According to r2SCAN, Ni5PdZn6 intermetallic [Cmmm, orthorhombic] has a DOS at EF of 0.26 per eV per atom.
At the r2SCAN level, Zr2FeGe [P21/m] shows a DOS at EF of 0.53 per eV per atom.
According to r2SCAN, copper tantalum sulfide (Cu2Ta3S6) [Cmc2_1, orthorhombic] has a DOS at EF of 0.26 per eV per atom.
According to r2SCAN, NiPtZn2 intermetallic [I4/mmm, tetragonal] has a DOS at EF of 0.28 per eV per atom.
At the r2SCAN level, CaZn11 [I41/amd] shows a DOS at EF of 0.17 per eV per atom.
According to r2SCAN+rVV10, Sr2CoN [P4/mmm] has a DOS at EF of 0.51 per eV per atom.
At the r2SCAN level, YMg2Sn3 [Cmmm] shows a DOS at EF of 0.39 per eV per atom.
At the r2SCAN level, cerium magnesium silicide (CeMgSi2) [I4_1/amd, tetragonal] shows a DOS at EF of 0.42 per eV per atom.
At the r2SCAN level, Zr2AsP [R3m, rhombohedral] shows a DOS at EF of 0.17 per eV per atom.
According to r2SCAN, CeAs2P3 [P2_1/m, monoclinic] has a DOS at EF of 0.041 per eV per atom.
At the r2SCAN level, Sr2Cu3In intermetallic [Fmmm, orthorhombic] shows a DOS at EF of 0.58 per eV per atom.
According to r2SCAN, Ti2VRu3 intermetallic [P4/mmm, tetragonal] has a DOS at EF of 0.38 per eV per atom.
According to r2SCAN, CaScMg2Au4 [R-3m] has a DOS at EF of 0.51 per eV per atom.
According to r2SCAN, MgTiPt2 [P4/mmm] has a DOS at EF of 0.36 per eV per atom.
At the r2SCAN level, scandium antimonide (Sc5Sb3) [Pnma, orthorhombic] shows a DOS at EF of 0.61 per eV per atom.
According to r2SCAN, La2Pt4GaAl [P-3m1] has a DOS at EF of 0.44 per eV per atom.
At the r2SCAN level, Sc4CoNi2 intermetallic [R-3m, rhombohedral] shows a DOS at EF of 0.50 per eV per atom.
At the r2SCAN level, Nb2V3Mo3 intermetallic [Immm, orthorhombic] shows a DOS at EF of 0.88 per eV per atom.
According to r2SCAN, CaCuGa intermetallic [Imm2, orthorhombic] has a DOS at EF of 0.40 per eV per atom.
At the r2SCAN level, palladium platinum bismuth phosphide (PdPt7Bi2P2) [I4/mmm, tetragonal] shows a DOS at EF of 0.52 per eV per atom.
According to r2SCAN, ThPb3 [Pm-3m] has a DOS at EF of 0.76 per eV per atom.
According to r2SCAN, BaPd5Bi3 [Cmcm] has a DOS at EF of 0.43 per eV per atom.
According to r2SCAN, YCu3Ga2 intermetallic [P6_3/mmc, hexagonal] has a DOS at EF of 0.39 per eV per atom.
According to r2SCAN, Ni2B [P-1] has a DOS at EF of 0.45 per eV per atom.
At the r2SCAN level, LaAu5Zn intermetallic [I-4m2, tetragonal] shows a DOS at EF of 0.36 per eV per atom.
According to r2SCAN, Co3Sn7 intermetallic [Im-3m, cubic] has a DOS at EF of 0.32 per eV per atom.
At the r2SCAN level, WFe2Pt3 [P4/mmm] shows a DOS at EF of 0.47 per eV per atom.
According to r2SCAN, vanadium molybdenum gallium carbide (V3MoGa2C2) [P3m1, trigonal] has a DOS at EF of 0.52 per eV per atom.
According to r2SCAN, TiW intermetallic [I4/mmm, tetragonal] has a DOS at EF of 1.32 per eV per atom.
At the r2SCAN level, yttrium molybdenum gallium carbide (Y4Mo2Ga3C3) [C2/c, monoclinic] shows a DOS at EF of 0.44 per eV per atom.
At the r2SCAN level, Y2Fe5Al5 intermetallic [Pmmm, orthorhombic] shows a DOS at EF of 0.53 per eV per atom.
According to r2SCAN, barium nickel iridium silicide (BaNiIrSi2) [I-4m2, tetragonal] has a DOS at EF of 0.48 per eV per atom.